When Na₂PuGeSe₄ (space group P2/m) is calculated with r2SCAN+rVV10, the m*h,a is 0.51 m_0, the mh* along b is 1.0 m_0 and the out-of-plane hole effective mass (⊥ ab) is 2.5 m_0.

When CsMnIn₂Br₅ (space group I4/mcm) is calculated with r2SCAN+U+rVV10, the energy above the hull (EAH) is 42 meV per atom and the volumetric mass density is 4.57 g cm⁻³.